Experimentally, TlInSe2 (tetragonal, I4/mcm) has a density of 7.18 g/cm³ (single crystal, 293 K). r²SCAN+rVV10 gives TlInSe2 in C2/c a ρ_calc of 6.60 g/cc, an energy relative to the most stable decomposition products of 28 meV/atom and an E_coh per atom of 3.24 eV/atom.

GGA-PBEsol gives Sc15Rb7S18 in R-3 a ρ_calc of 2.75 g/cc, an energy relative to the most stable decomposition products of 55 meV/atom and an electronic DOS g(EF) of 0.49 per eV per atom.